| crystal | case | functional | remark | result |
|---|---|---|---|---|
| clean RuAl(110) | surface Ru atom (bonded to 6 Al and 4 Ru, and to 2 C and Co of the adsorbate; 0.2 Å above the adsorbate-free surface's top heavy atom) beside intact adsorbed dicobalt hexacarbonyl tert-butylacetylene, at a coverage of 1.00/nm² | PBEsol ΔSCF on r2SCAN+rVV10 geometries | its lab check passed, but had no case like this; at best metastable, as a reacted form is lower | Ru 3d5/2 relative binding energy (substrate line set to zero) 0.63 eV |
| clean Ta(110) | Ru atom (in C8H10O2Ru; bonded to 6 C, and to Ta of the surface) of the adsorbed product of the step Ru(dmbd)(CO)3 → Ru(dmbd)(CO)2* + CO* (dmbd = 2,3-dimethylbutadiene), at a coverage of 0.81/nm² | RPBE ΔSCF on r2SCAN+rVV10 geometries | not checked against measurements; the product may have lower forms; less sure for a transition metal in a compound | core-level Ru 3d5/2 binding-energy shift (relative to Ru bonded to 7 C in gaseous Ru(dmbd)(CO)3, after adding the adsorbate-free surface's work function) -2.33 eV |